Computed values

1. elementary step CH<sub>3</sub>OH* → CH<sub>3</sub>* + OH* on Mo(110) at an F precoverage of 7.1 nm⁻², simulation cell of 1.12 nm² in the surface plane: harmonic transition-state theory on rev-vdW-DF2 (remark: this method missed its lab check on clean surfaces' barriers; the layer rearranges into a higher form than its reference, and a lower one may exist; the barrier may be too high, as the path starts above the reactants' lowest state) log10 of the backward rate constant in s⁻¹ (300 °C, per site at unit coverages) -8.2
2. an extra Mg atom in amorphous Al2O3, Fermi level at mid-gap: r2SCAN+rVV10 on r2SCAN geometries (remark: not checked against measurements; a learned potential made the glass) most stable charge state 2 e
3. wurtzite GaN with Sc on 25% of the cation sites, (0001) film at +3% biaxial strain, one quasi-random Ga36Sc12N48 cell, uniform polarization reversal through the layered hexagonal structure: r²SCAN (remark: not checked against measurements) switching barrier 245.3 meV per formula unit, energy of the reversed state relative to the start, with the dopants left in place 2.6 meV per formula unit
4. InGaZnO4 (P2/m), vacancy of Zn, with its cations ordered, net spin 0 μB at charge 0 and 1 μB at charge -1, in a metastable form at charge 0: HISS + one-dimensional multiphonon theory with HSE06 coupling (remark: one charge is never the lowest (negative U); may be a broken-symmetry spin state; the carrier changes its orbital on the way; from an extrapolated curve; near or past the s-wave limit, so it only shows fast capture; such values missed their lab check badly, and real capture can be far faster) direct multiphonon capture cross-section at 300 K (hole capture at charge -1) 1.2e-12 cm²
5. CoSi (P213), free-standing 0.42 nm diameter [110] nanowire, 8 atoms per repeat, as Co4Si4, 300 K, current along the wire: PBEsol on rescaled r2SCAN geometries (remark: not checked against measurements; partly reconstructed from the ideal cut) ballistic conductance 0.585 G₀, ballistic conductance per cross-sectional area 0.333 ×10¹⁵ S/m², ratio to the bulk's ballistic conductance per area 4.38, ratio to the bulk's conductivity (at the same constant relaxation time) 4.38, share of the ballistic conductance in the majority spin channel 78 %
6. zinc-blende GaP (F-43m), Ru on Ga's site, with the pure elements as reservoirs: rev-vdW-DF2 with HSE06 band edges (remark: not checked against measurements) formation energy with Fermi level in mid gap 1.79 eV, most stable charge with Fermi level in mid gap 0.00 e
7. zinc-blende GaAs, nitrogen–oxygen defect pair (N<sub>As</sub>–O<sub>As</sub>), charge +1, atom: O with 3 Ga at 2.01 to 2.02 Å, part of the defect: PBEsol ΔSCF on r2SCAN geometries (remark: such values missed their lab check; one k-point can split like atoms by about 0.3 eV; less sure, as charge may have moved towards the hole) core-level O 1s binding-energy shift (relative to O on As's site at charge +1) -0.03 eV
8. gas-phase reaction BiPhCl2 → BiCl2 + Ph: a collision-limit estimate on ωB97M(2)//PBE0-D3(BJ) (remark: not checked against measurements) log10 of an upper bound on the high-pressure rate constant in s⁻¹ (200 °C) -9.0, log10 of an upper bound on the high-pressure rate constant in s⁻¹ (300 °C) -4.1, log10 of an upper bound on the high-pressure rate constant in s⁻¹ (400 °C) -0.6
9. H-covered Si(001)-2×1, strained by +1.5% in its plane, reaction SiCl2(g) + H* → SiHCl2* (insertion in a surface bond) at a surface Si atom, 2.44 nm² cell: transition-state theory on RPBE//r2SCAN+rVV10 (remark: not checked against measurements) log10 of the rate of crossing the barrier in s⁻¹ (from the gas at 1 Torr, per free site, 400 °C) -4.5, log10 of the rate of crossing the barrier in s⁻¹ (from the gas at 1 Torr, per free site, 600 °C) -3.1, log10 of the rate of crossing the barrier in s⁻¹ (from the gas at 1 Torr, per free site, 800 °C) -2.2, log10 of the rate of crossing the barrier in s⁻¹ (from the gas at 1 Torr, per free site, 1000 °C) -1.5
10. the asymmetric 24.7° tilt grain boundary about [110], (-6 6 5)/(-7 7 1) in CsCl-type RuAl: r²SCAN (remark: not checked against measurements) grain boundary energy 1.69 J/m²
11. bare Au(111), ordered monolayer of the phosphonic acid C18H39O3P (R-PO(OH)2 → RPO3H* + ½ H2, R = octadecyl): rev-vdW-DF2 (remark: not checked against measurements; without the herringbone reconstruction; a small difference, which magnifies errors) reaction energy per added molecule (on going from 3.43 to 3.92 per nm², negative if favourable) -1.9 eV, reaction energy per added molecule (on going from 3.92 to 4.58 per nm², negative if favourable) -2.2 eV
12. gaseous SiH2(PH3), name: dihydrido(phosphine)silicon: ωB97M-V//ωB97X-D3(BJ) Si 3p share of the extra electron's orbital in the relaxed anion 63 %, H 1s share of the extra electron's orbital in the relaxed anion 15 %, P 3p share of the extra electron's orbital in the relaxed anion 10 %, P 3s share of the extra electron's orbital in the relaxed anion 6 %, share of the extra electron's orbital in the relaxed anion that lies outside the free atoms' occupied shells 6 %, root-mean-square radius of the extra electron's orbital in the relaxed anion 2.6 Å